compound  symmetry  system  theory  remark  ΔH$_{f}$ [eV/atom]  experiment
orthorhombic Sb$_{2}$Te$_{3}$  No. 43  -  DFT-PBEsol  -  -0.04  Sb2Te3 (rhombohedral, R-3m): formation enthalpy -56.5 kJ/mol (298 K)
TiV3N2  Imma  -  vdW-DF-cx  doubtful: it includes the strain energy of another functional's geometry  -1.29  -
monoclinic ordered CsUHf$_{0.5}$Ti$_{0.5}$Te$_{5}$  No. 10  -  DFT (LDA)  doubtful: it includes the strain energy of another functional's geometry  -0.76  -
Sn2HfZrS6  Pmc21  -  PET-OMAD-S (machine-learned potential)  -  -1.17  -
MgAgPdAl2  P-1  -  MACE-MPA-0 (machine-learned potential)  -  -0.38  -
tetragonal barium platinum germanide (BaPtGe$_{3}$)  No. 107  -  r2SCAN+SOC  doubtful: it includes the strain energy of another functional's geometry  -0.67  -
trigonal strontium iron tin oxide (Sr$_{3}$FeSn$_{2}$O$_{9}$)  No. 164  -  DFT-r2SCAN  -  -2.35  -
monoclinic Zr$_{3}$Pt$_{2}$Ni intermetallic  No. 11  -  DFT-PBEsol  -  -0.88  -
Co3NiGe8  C2  -  DFT-r2SCAN  -  -0.07  -
monoclinic Zr$_{2}$VS$_{4}$Te$_{2}$  No. 8  2D sheet, 1 ML  GAM  doubtful: it includes the strain energy of another functional's geometry  -0.67  -
monoclinic Pb$_{3}$Sn$_{2}$Se$_{2}$Te$_{3}$  No. 12  -  PBEsol+SOC  doubtful: it includes the strain energy of another functional's geometry  -0.36  -
rhombohedral ordered Hf$_{0.75}$Zr$_{0.25}$S$_{2}$  No. 166  2D sheet, 1 ML  PET-OMAD-S+D3(BJ) (machine-learned potential)  -  -1.56  -